Calculated properties

* Al3 Au1 Nb2 (P63/mmc): r2SCAN formation energy per atom -0.5 eV per atom
* (100) B1 tantalum carbide surface: r2SCAN adsorption energy of the undissociated NH3 molecule with the r²SCAN meta-GGA -0.88 eV
* Hf2ZrGaN (Cmcm): r²SCAN+rVV10 crystal density 10.74 g/cm^3, ΔE vs. competing phases 5 meV/atom, cohesive energy per atom 6.62 eV per atom, D(EF) 0.48 per eV per atom
* LiCd2InS4 (Cm): r²SCAN+rVV10 magnetic moment 0.0 μB per atom
* Rb1 Sb2 Zn2 (I4/mmm): r2SCAN crystal density 5.27 g/cm^3, ΔE vs. competing phases -3 meV/atom, cohesive energy per atom 2.10 eV per atom, D(EF) 0.21 per eV per atom
* O3 Sn2 Sr1 (Pcca): optB86b-vdW crystal density 4.53 g/cm^3, ΔE vs. competing phases 59 meV/atom
* (100) Al5 Rh1 Sc1 surface (P4/mmm): r2SCAN surface energy 1.6 J m-2
* scandium disilicate (P-1): HSE06 calculated E_gap 5.9 eV